Computed values

## Hg4InGa7O16 in R-3m
r²SCAN+rVV10 results
energy above the lowest-energy combination of other phases: 38 meV atom⁻¹